First-principles data

| compound | space group | system | theory | ionization potential [eV] |
|---|---|---|---|---|
| GeBi2Te4 | R-3m | sheet, 1 layer | r²SCAN+rVV10 | 5.4 |
| Sn2Ge2C | Cm | (010) face, thickness t = 5.9 Å | DFT (PBE) | 4.3 |